Calculated properties

compound & case & theory & remark & average energy change of the reaction per molecule [eV] & reaction energy of putting back the most weakly held molecule [eV] \\
\hline
amorphous SiO$_{2}$ surface bearing 4.1 OH groups per nm² & full inhibitor layer of benzotriazole (bound by benzotriazole + OH* → C6H4N3* + H2O), 1.45 nm² periodic slab, molecular surface concentration 2.1 nm⁻² & optB88-vdW//r2SCAN+rVV10 & r2SCAN+rVV10 missed its lab check on layers' densities and losses; one patch of a glass that a learned potential made; the full layer is unfavourable at 200 °C and 100 Pa; the slab has a lower form & 0.10 & 0.20 \\
clean amorphous HfO$_{2}$ & full inhibitor layer of aniline (bound by aniline → C6H6N* + H*), 1.19 nm² periodic slab, molecular surface concentration 1.7 nm⁻² & rev-vdW-DF2//r2SCAN+rVV10 & r2SCAN+rVV10 missed its lab check on layers' densities and losses; one patch of a glass that a learned potential made & -1.76 & -2.15 \\
bare Mo(110) & full inhibitor layer of butylphosphonic acid (bound by BuPO3H2 → PC4H10O3* + ½ H2), 1.54 nm² cell, 5.9 molecules per nm² & rev-vdW-DF2//r2SCAN+rVV10 & r2SCAN+rVV10 missed its lab check on layers' densities and losses; its electronic state is in doubt & -2.49 & -1.03 \\
bare Cu(111) & full inhibitor layer of 1,2,4-triazole (bound by triazole → C2H2N3* + ½ H2), 1.48 nm² cell, 5.4 molecules per nm² & RPBE//r2SCAN+rVV10 & r2SCAN+rVV10 missed its lab check on layers' densities and losses & 0.48 & 1.81 \\
Cu native-oxide surrogate, Cu$_{2}$O(100) with 5.6 bridging OH per square nanometer & full inhibitor layer of butanethiol (bound by BuSH + OH* → C4H9S* + H2O), 1.43 nm² periodic slab, molecular surface concentration 5.6 nm⁻² & optB88-vdW//r2SCAN+rVV10 & r2SCAN+rVV10 missed its lab check on layers' densities and losses & -1.36 & -1.58 \\
bare Ir(111) & full inhibitor layer of aniline (bound by aniline → aniline*), 1.59 nm² cell, 1.3 molecules per nm² & rev-vdW-DF2//r2SCAN+rVV10 & r2SCAN+rVV10 missed its lab check on layers' densities and losses; one more molecule would fit & -2.23 & -1.97 \\
amorphous Al$_{2}$O$_{3}$ surface bearing 7.2 OH groups per nm² & full inhibitor layer of CF3C2H4SH (bound by CF3C2H4SH + OH* → C3H4SF3* + H2O), 1.11 nm² periodic slab, molecular surface concentration 2.7 nm⁻² & r2SCAN+rVV10 & this method missed its lab check on layers' densities and losses; one patch of a glass that a learned potential made; the full layer is unfavourable at 200 °C and 100 Pa; the slab has a lower form & 0.00 & 0.18 \\
hydroxylated m-ZrO$_{2}$(-111) surface (4.5 bridging OH/nm²) & full inhibitor layer of pyridine (bound by pyridine → pyridine*), 1.33 nm² periodic slab, molecular surface concentration 3.8 nm⁻² & r2SCAN+rVV10 & this method missed its lab check on layers' densities and losses; this layer may not form & -1.19 & -1.08 \\